{"compound": "InAg2EuS4", "space_group": "I-42m", "method": "r2SCAN", "average Bader charge of Ag [e]": 0.45, "average Bader charge of Eu [e]": 1.68, "average Bader charge of In [e]": 1.31, "average Bader charge of S [e]": -0.97}
{"compound": "W2Cr3Si", "space_group": "R-3m", "method": "r2SCAN", "average Bader charge of W [e]": 0.09, "average Bader charge of Cr [e]": 0.21, "average Bader charge of Si [e]": -0.81}
{"compound": "Sm(HSeO3)(SeO3)·2H2O", "space_group": "P212121", "method": "r2SCAN+rVV10", "average Bader charge of Sm [e]": 2.31, "average Bader charge of H [e]": 0.63, "average Bader charge of Se [e]": 2.09, "average Bader charge of O [e]": -1.20}
{"compound": "Th2N2Po", "space_group": "I4/mmm", "method": "r2SCAN", "average Bader charge of Th [e]": 2.34, "average Bader charge of N [e]": -1.74, "average Bader charge of Po [e]": -1.21}
{"compound": "VIn3O7", "space_group": "Cmcm", "method": "r2SCAN", "average Bader charge of In [e]": 1.97, "average Bader charge of V [e]": 2.40, "average Bader charge of O [e]": -1.19}
{"compound": "Ga3NiCo", "space_group": "P2/m", "method": "r2SCAN", "average Bader charge of Co [e]": -0.41, "average Bader charge of Ni [e]": -0.41, "average Bader charge of Ga [e]": 0.27}
{"compound": "CoSr2BaO5", "space_group": "I4/mcm", "method": "r2SCAN+U", "average Bader charge of Ba [e]": 1.57, "average Bader charge of Sr [e]": 1.59, "average Bader charge of Co [e]": 1.64, "average Bader charge of O [e]": -1.28}
{"compound": "CrP2 (chromium diphosphide)", "space_group": "C2/m", "method": "r2SCAN", "average Bader charge of Cr [e]": 0.87, "average Bader charge of P [e]": -0.43}
{"compound": "AgY", "space_group": "Pm-3m", "method": "r2SCAN", "average Bader charge of Y [e]": 1.59, "average Bader charge of Ag [e]": -1.59}
{"compound": "AlRh2Y6", "space_group": "Immm", "method": "r2SCAN", "average Bader charge of Y [e]": 1.16, "average Bader charge of Rh [e]": -2.37, "average Bader charge of Al [e]": -2.22}
{"compound": "AlMn6Cr5", "space_group": "Cmmm", "method": "r2SCAN", "average Bader charge of Cr [e]": 0.13, "average Bader charge of Mn [e]": -0.15, "average Bader charge of Al [e]": 0.27}
{"compound": "InRh2Sc3", "space_group": "P4/mmm", "method": "r2SCAN", "average Bader charge of Sc [e]": 1.51, "average Bader charge of Rh [e]": -1.73, "average Bader charge of In [e]": -1.08}
{"compound": "Ni4ScP2", "space_group": "P42/mnm", "method": "r2SCAN", "average Bader charge of Sc [e]": 1.65, "average Bader charge of Ni [e]": -0.02, "average Bader charge of P [e]": -0.78}
{"compound": "Na4Au2BiP", "space_group": "Amm2", "method": "r2SCAN", "average Bader charge of Na [e]": 0.82, "average Bader charge of Au [e]": -0.62, "average Bader charge of Bi [e]": -1.04, "average Bader charge of P [e]": -0.99}
{"compound": "W4TiSi10", "space_group": "I4/mmm", "method": "r2SCAN", "average Bader charge of Ti [e]": 1.24, "average Bader charge of W [e]": 0.13, "average Bader charge of Si [e]": -0.17}
{"compound": "SnIn4Mg3", "space_group": "C2/m", "method": "r2SCAN", "average Bader charge of Mg [e]": 1.42, "average Bader charge of In [e]": -0.82, "average Bader charge of Sn [e]": -0.98}